First-principles data

When rhombohedral ordered BiSb0.5As0.5 [R3m] is calculated with r2SCAN+rVV10, the volume is 31.9 Å³/atom.
We ran r²SCAN on LaCu3Al2 [Cmmm] (remark: metallic, and in good metals electrons carry most of the heat) and found that its electronic contribution to the thermal conductivity at 300 K (Wiedemann–Franz law) is 46 W/(m K), its B/G is 1.85, its longitudinal wave speed cL is 5.28 km/s, its transverse sound velocity is 2.96 km/s, its Debye sound velocity vD is 3.29 km/s, its Debye temperature TD is 382 K and its minimum lattice thermal conductivity κ_min is 0.95 W/(m K).
We ran r²SCAN on anilite Cu7S4 and found that its Cu 3d projected DOS at the Fermi level (states/eV per Cu atom) is 0.31 and its S 3p projected DOS at the Fermi level (states/eV per S atom) is 0.48.
When Y2B3C [Pmm2] is calculated with r²SCAN, the imaginary part of the interband dielectric function at 0.5 eV is 24, the imaginary part of the interband dielectric function at 0.75 eV is 15, the imaginary part of the interband dielectric function at 1 eV is 8.4, the imaginary part of the interband dielectric function at 1.25 eV is 7.2, the imaginary part of the interband dielectric function at 1.5 eV is 7.3 and the imaginary part of the interband dielectric function at 2 eV is 9.0.
We ran r²SCAN on tetragonal MgBeSi2As4 [I-4] and found that its electron density-of-states effective mass is 0.43 m_0, its effective DOS Nc (T = 300 K) is 7.1e+18 cm⁻³, its energy difference between the first and second conduction bands is 0.50 eV, its mh is 0.53 m_0, its hole DOS mass mdh is 1.7 m_0 and its valence-band effective DOS at 300 K is 5.7e+19 cm⁻³.
When tetragonal NiPd5Cu4 [P4/mmm] is calculated with r²SCAN, the Drude plasma frequency is 4.62 eV, the √⟨v_F²⟩ is 4.90 ×10⁵ m/s, the bulk resistivity × electron mean free path is 13.1 ×10⁻¹⁶ Ω m², the minimum plasma frequency is 4.32 eV, the ωp,max is 4.76 eV and the product of resistivity and electron mean free path along the most favourable axis is 11.8 ×10⁻¹⁶ Ω m².
When Au3In2 [P-3m1] is calculated with r²SCAN, the unscreened Drude ħω_p is 6.93 eV, the lowest bare plasma energy over all polarisations is 6.36 eV, the lowest-energy plasmon is 10.20 eV, the plasmonic quality factor −ε1/ε2 at 633 nm is 0.93, the αs (opaque sample) is 24 % and the luminous transmittance of a 10 nm thick film is 22 %.
We ran r²SCAN on monoclinic La2ScCrSe6 [P2_1/c] and found that its volume is 24.7 Å³/atom.
We ran r²SCAN on cubic MgHfPt2 [Fm-3m] and found that its L* (CIELAB colour) is 77, its color coordinate a* is 15, its CIE b* is 28 and its CIELAB chroma is 32.
When orthorhombic TlThCl5 [Immm] is calculated with r2SCAN+rVV10, the effective electron mass in the b direction is 1.4 m_0, the effective mass of electrons along the crystallographic a axis is 2.4 m_0 and the electron effective mass along [001] is 39 m_0.
We ran r²SCAN on the 197Au Mössbauer parameters of cubic AgAuSb [F-43m] and found that its Mössbauer quadrupole splitting of gold is 0.00 mm/s.
We ran r2SCAN+U+rVV10 on cubic Li4MoBr6F [F-43m] and found that its quadrupole asymmetry parameter for bromine is 0.90, its magnitude of the Br quadrupole coupling constant is 167 MHz, its Br NQR frequency ν_NQR (highest line) is 94.1 MHz and its Vzz at the F nucleus is 0.00 ×10²¹ V/m².